First-principles data

[DFT-PBEsol] ordered Si0.5Ge0.25Sn0.25 in P2/m, +1.5% equibiaxial strain in (010), other strain components zero: strain energy per atom = 5.118 meV atom⁻¹, mean biaxial stress (tension positive) = 2.303 GPa
[DD-RSH-CAM] C5FeSe5 in C2/c, +2% biaxial strain in the (100) plane, other dimensions held: computed band gap E_g = 2.78 eV
[SevenNet-l3i5 (machine-learned potential)] Rh2AgGe in Pm-3m: heat of formation = -0.18 eV per atom
[DFT-r2SCAN] La2AgSb2O in C2/m (remark: doubtful: it includes the strain energy of another functional's geometry): heat of formation = -1.74 eV per atom